Calculated properties

formula & functional & Sn-C distance (reacting bond in the first reactant) [Å] & Sn-C Mayer bond order (reacting bond in the first reactant) & Hirshfeld charge on the Sn in the first reactant [e] & Si-N distance (reacting bond in the second reactant) [Å] & Si-N Mayer bond order (reacting bond in the second reactant) & Hirshfeld charge on the Si in the second reactant [e] \\
\hline
gas-phase ligand exchange Sn(CH3)4 + Si(CH3)3(N(CH3)2) → Sn(N(CH3)2)(CH3)3 + Si(CH3)4 & ωB97X-D3(BJ) & 2.14 & 1.02 & 0.52 & 1.74 & 1.07 & 0.41 \\